Within transition-state theory on r²SCAN+rVV10 (no better than guessing on published processes), the initial uptake of bis(ethylcyclopentadienyl)ruthenium after the inhibitor butanal (100 Pa; a layer with a one-molecule gap in each cell wherever it stays) on pristine Co(0001) against a methylated amorphous SiO₂ model of SiOCH bearing 2.8 Si-CH₃ and 1.4 OH groups per nm² (at 10 Pa precursor) (remark: this method missed its lab check on sticking probabilities; first steps on ideal surfaces, not a film's selectivity; one patch of a glass that a learned potential made; the limits are for a further step that takes 1 s or no time; the slab may have a lower form; this approach missed its lab check on selectivity; uptake on Co(0001) is rough; uptake on SiOCH may be too high) is found to have a lower limit of log10 of the uptake rate on Co(0001) over that on SiOCH (150 °C) of 3.0 and a upper limit of log10 of the uptake rate on Co(0001) over that on SiOCH (150 °C) of 7.0.